DFT results

* lanthanum bismuth titanium oxide (La₂Bi₂Ti₃O₁₂) in Fmm2, free carriers (electrons): r2SCAN+SOC maximum PF/τ at room temperature with a Seebeck coefficient of at least 100 μV/K in magnitude 3.5 ×10¹⁰ W/(m K² s), maximum PF/τ at 600 K with a Seebeck coefficient of at least 100 μV/K in magnitude 7.3 ×10¹⁰ W/(m K² s), maximum PF/τ at 900 K with a Seebeck coefficient of at least 100 μV/K in magnitude 21 ×10¹⁰ W/(m K² s)
* NaI₃O₈ in P4̄: r2SCAN (remark: signs depend on the cell's orientation) ionic part of the EO coefficient r41 -15.4 pm/V, ionic part of the EO coefficient r51 -5.74 pm/V, ionic part of the EO coefficient r63 -2.17 pm/V, ionic part of the EO coefficient r13 -1.73 pm/V